Computed values

compound & symmetry & method & shear modulus [GPa] & Young's modulus [GPa] \\
\hline
Li$_3$NbS$_4$ & I$\bar{4}$3m, cubic & r²SCAN+rVV10 & 32 & 79 \\
CaNi$_4$O$_8$ & R$\bar{3}$m, rhombohedral & r²SCAN+U & 59 & 150 \\
NaNd$_2$Co$_2$Si$_2$ & I4/mmm, tetragonal & r²SCAN+rVV10 & 28 & 66 \\
AcMgNi4 & F-43m & r2SCAN meta-GGA & 37 & 101 \\
HfTeO$_4$ & Pna2$_1$, orthorhombic & r2SCAN meta-GGA & 53 & 135 \\
LiAgCu$_2$I$_4$ & I$\bar{4}$2m, tetragonal & r2SCAN meta-GGA & 9 & 24 \\
Sr$_8$O & Fm$\bar{3}$m, cubic & r2SCAN meta-GGA & 5 & 14 \\
Fe$_8$BeBAs$_4$ & I422, tetragonal & r2SCAN meta-GGA & 66 & 168 \\
CaCuAl & Imma & r2SCAN meta-GGA & 43 & 107 \\
MgBe$_8$C$_3$N$_2$ & P$\bar{3}$m1, trigonal & r2SCAN meta-GGA & 210 & 467 \\
MgAl6SiP8 & Pm & r2SCAN meta-GGA & 46 & 118 \\
Ag14Te & P4/nmm & r²SCAN+rVV10 & 24 & 67 \\